According to DFT-r2SCAN, intermetallic W₂Rh (space group I4/mmm) has a formation enthalpy of -0.02 eV atom⁻¹.
According to DFT-r2SCAN, Ta2NbBe9 (space group R-3m) has an avg. Bader charge (Ta) of 0.11 e, an avg. Bader charge (Nb) of 0.64 e and an avg. Bader charge (Be) of -0.10 e.
According to DFT-r2SCAN, Sr3NiZn3 (space group C2/m) has a formation enthalpy of -0.17 eV atom⁻¹.
According to DFT-r2SCAN, titanium zinc oxide (Ti₃Zn₂O) (space group P4₁32) (remark: metallic, and in good metals electrons carry most of the heat) has a K/G of 1.47, a longitudinal wave velocity of 6.84 km/s, a transverse wave speed c_T of 4.09 km/s, an average speed of sound of 4.52 km/s, a θ_D of 570 K and a minimum lattice thermal conductivity κ_min of 1.5 W m-1 K-1.
According to r²SCAN+rVV10, yttrium scandium indium selenide (YSc₂In₃Se₆) (space group C2/m) has a mean atomic volume of 26.0 Å³/atom.
According to DFT-r2SCAN, ThHfN₂Te (space group P2₁/m) has an electron effective mass at 6° from the normal to the ab plane of 0.61 m_0, a conduction-band effective mass along b of 0.79 m_0 and an effective mass of electrons at an angle of 6° to the crystallographic a axis of 2.1 m_0.
According to r²SCAN+rVV10, Bi2WO4(TeO3)2 (space group C2/c) has a hole band mass in a direction inclined at 11° to [100] of 1.3 m_0, an effective hole mass along a direction tilted 11° from the normal to the a–b plane of 1.9 m_0 and a hole eff. mass (b direction) of 3.6 m_0.
At the DFT-r2SCAN level, intermetallic YAgZn₄ (space group F-43m) shows a mean atomic volume of 17.1 Å³/atom.